DFT results

reaction (MeCp)* → cyclo[C(CH3)CHCCHCH]* + H* on Al-terminated D023-ZrAl3(110) | optB88-vdW//rev-vdW-DF2 (remark: the same calculation in rev-vdW-DF2 missed its lab check) | intrinsic activation energy of the surface step, from the adsorbed reactant 1.35 eV